Simulation summary

At the RPBE level, the (110) face of Pd3Te2 (space group Cmcm) shows a H adsorption energy (RPBE) of 0.02 eV, a S adsorption energy (RPBE) of -0.263 eV and a RPBE adsorption energy difference E_ads(H) − E_ads(S) of 0.28 eV.
According to r²SCAN, CaPdIn2 (space group Cmcm) has a theoretical density of 6.87 g/cc, an energy relative to competing phases of -42 meV/atom, a crystal binding energy relative to isolated atoms of 3.46 eV/atom and a DOS at the Fermi level of 0.39 per eV per atom.
According to r²SCAN, AuGeTe (space group Pmn2_1) has a theoretical density of 8.22 g/cc, an energy relative to competing phases of 34 meV/atom, a crystal binding energy relative to isolated atoms of 3.23 eV/atom and a DOS at the Fermi level of 0.33 per eV per atom.
At the r²SCAN level, the (10-11) face of BCo4La (space group P6/mmm) shows a surface energy of 1.72 J m-2.